First-principles data

Within r²SCAN + SOC, electron carriers in Ba$_{2}$Bi$_{2}$O$_{2}$Se$_{3}$ [C2/m, monoclinic] (remark: The undoped crystal's own electrons and holes change the coefficient by 10 μV/K or more up to 10¹⁸ per cm³ at 900 K, and the second set's often at heavier doping and lower temperature too. Those values hang on the gap, and on giving electrons and holes the same relaxation time. r2SCAN usually makes a gap too narrow. HSE06 gives these bands a gap of 1.42 eV) is found to have a highest power factor normalised by the relaxation time at 300 K of 15 ×10¹⁰ W/(m K² s), a highest power factor normalised by the relaxation time at 600 K of 27 ×10¹⁰ W/(m K² s) and a highest power factor normalised by the relaxation time at 900 K of 33 ×10¹⁰ W/(m K² s).

Within HSE06 + SOC, p-type transport in AuSbO$_{3}$ [C2/m, monoclinic] is found to have a highest power factor normalised by the relaxation time at 300 K of 4.3 ×10¹⁰ W/(m K² s), a highest power factor normalised by the relaxation time at 600 K of 12 ×10¹⁰ W/(m K² s) and a highest power factor normalised by the relaxation time at 900 K of 21 ×10¹⁰ W/(m K² s).